monoclinic hafnium oxide (P2$_1$/c), scandium-tin pair (ScHf–SnHf), charge 0, spin 1/2, about C1 symmetry, nucleus: Sn with 7 O at 2.03 to 2.42 Å, part of the defect, 5.83 Å from the atom with the most spin by DD-PBE0 on HSE06 geometries => Voronoi atomic spin population ρ 0.000 electrons
4H-silicon carbide, vanadium incorporated on the silicon sublattice paired with fluorine in an interstitial position, 4H polytype, charge -1, spin 1/2, on the hexagonal site of Si, about Cs symmetry, nucleus: F with 2 Si at 1.87 to 1.88 Å and 1 V at 1.89 Å, part of the defect, 1.89 Å from the atom with the most spin by r2SCAN on HSE06 geometries => Voronoi atomic spin population ρ 0.013 electrons